First-principles data

With DFT (r2SCAN), we obtain for HfAlSe (P4/nmm) an energy of formation of -0.85 eV/atom.
With DFT (r2SCAN), we obtain for HfRhPtMg (I-4m2) an energy of formation of -0.97 eV/atom.
With DFT-PBEsol, we obtain for InAu2Sb (R-3m) an energy of formation of -0.08 eV/atom.
Calculations on BeZnSe2 (R-3m) with SG4 yield an energy of formation of -0.35 eV/atom.
Calculations on chalcopyrite ZnSnAs2 (I-42d) with DFT-PBEsol yield an energy of formation of -0.15 eV/atom. Measurements on it find a formation enthalpy of -58.6 kJ/mol.
Calculations on Hf2MoPt (Fm-3m) with WC yield an energy of formation of -0.64 eV/atom.
With RPA@r2SCAN, we obtain for MgScZr (P3m1) an energy of formation of 0.02 eV/atom.
Calculations on In2GaAl2P5 (I-4m2) with optB86b-vdW (remark: doubtful: it includes the strain energy of another functional's geometry) yield an energy of formation of -0.41 eV/atom.
Calculations on Ir2CoGa (P4/mmm) with OFR2 (remark: not the ground state) yield an energy of formation of -0.10 eV/atom.
Calculations on Ti2Au2CuZnAl2 (P-4m2) with GAM yield an energy of formation of -0.14 eV/atom.
Calculations on RbSbTe2 (R3m) with hybrid DFT (HSE06) yield an energy of formation of -0.55 eV/atom.
Calculations on Ni6Zn2C (Fm-3m) with MS-PBEl yield an energy of formation of -0.13 eV/atom.